DFT results

With DFT-r2SCAN, we obtain for LaAuGa6 [P4/mmm] an energy of formation of -0.48 eV per atom.
Calculations on LaScNb2Si2 [No. 46] with r²SCAN+SOC (remark: doubtful: it includes the strain energy of another functional's geometry) yield an energy of formation of -0.60 eV per atom.
With DFT-HSE06, we obtain for Mg2Sb2O7 [C2/m] an energy of formation of -1.88 eV per atom.
With BLYP, we obtain for Na2PdNiH6 [P-3m1] (remark: doubtful: it includes the strain energy of another functional's geometry) an energy of formation of -0.16 eV per atom.
With PET-OMAD-S (machine-learned potential), we obtain for KSnS2 [No. 166] an energy of formation of -0.76 eV per atom.
Calculations on Mg2Zn3Se3Te2 [Cm] with DFT-r2SCAN yield an energy of formation of -0.94 eV per atom.
With PET-OMAD-S (machine-learned potential), we obtain for LaCuAuGa2 [No. 119] an energy of formation of -0.54 eV per atom.
Calculations on CaTiF5 [No. 15] with SevenNet-0 (machine-learned potential) yield an energy of formation of -3.55 eV per atom.
Calculations on URh2Ge2 [No. 129] with DFT-PBEsol (remark: not the ground state) yield an energy of formation of -0.51 eV per atom.
Calculations on La3Pt2O7 [No. 139] with optB88-vdW (remark: doubtful: it includes the strain energy of another functional's geometry) yield an energy of formation of -2.28 eV per atom.
Calculations on In2SnTe [Pmn21] with DFT-HSE06 (remark: doubtful: it includes the strain energy of another functional's geometry) yield an energy of formation of -0.18 eV per atom.
With optB88-vdW, we obtain for CaMg2S3 [C2/m] (remark: doubtful: it includes the strain energy of another functional's geometry) an energy of formation of -1.90 eV per atom.
With SevenNet-l3i5 (machine-learned potential), we obtain for LaYMnRh2 [No. 47] an energy of formation of -0.64 eV per atom.
With DFT-HSE06, we obtain for ordered Si0.5Ge1.5N2O [No. 1] (remark: doubtful: two programs disagree under PBEsol) an energy of formation of -0.94 eV per atom.
With LAK, we obtain for MgZrPd2 [No. 123] an energy of formation of -0.58 eV per atom.
With DFT-PBEsol, we obtain for In7GaN5Sb3 [No. 160] an energy of formation of 0.15 eV per atom.
With DFT-PBEsol, we obtain for Cd3HgTe4 [Pmm2] an energy of formation of -0.33 eV per atom.
With RPA@r²SCAN, we obtain for Mn5Co [Pmmm] an energy of formation of 0.12 eV per atom.
Calculations on Co2Pt5Ni3 [No. 12] with DFT-PBEsol yield an energy of formation of -0.09 eV per atom.
With r²SCAN+SOC, we obtain for K2TcFCl5 [No. 107] an energy of formation of -1.66 eV per atom.
With SCAN+rVV10, we obtain for W8Re [No. 139] an energy of formation of 0.01 eV per atom.
With DFT-r2SCAN, we obtain for MnCo4Ge6 [I-42m] an energy of formation of -0.08 eV per atom.
With MS2, we obtain for MnFePtNi [No. 47] (remark: doubtful: it includes the strain energy of another functional's geometry) an energy of formation of -0.25 eV per atom.
Calculations on CaCoIn2 [No. 63] with SevenNet-l3i5 (machine-learned potential) yield an energy of formation of -0.22 eV per atom.
Calculations on MoCo5 [No. 65] with optB86b-vdW (remark: doubtful: it includes the strain energy of another functional's geometry) yield an energy of formation of 0.04 eV per atom.
With DFT-PBEsol, we obtain for Sr4Ni3As [No. 25] an energy of formation of -0.29 eV per atom.
Calculations on ordered AgTlS1.5Te0.25Se0.25 [No. 1] with DFT-PBEsol yield an energy of formation of -0.13 eV per atom.
Calculations on ordered Ge0.5SiSn0.5C [No. 119] with DFT-HSE06 yield an energy of formation of 0.48 eV per atom.
Calculations on WSeTe [No. 164] with r²SCAN+D3(BJ) yield an energy of formation of -0.32 eV per atom.
With optB88-vdW, we obtain for CoAlCl6 [C2/c] an energy of formation of -1.55 eV per atom.
With PET-OMAD-S (machine-learned potential), we obtain for La6HfNbBi10 [P-31m] an energy of formation of -0.72 eV per atom.
Calculations on Hf8Co4SnSb3 [No. 8] with DFT-PBEsol yield an energy of formation of -0.49 eV per atom.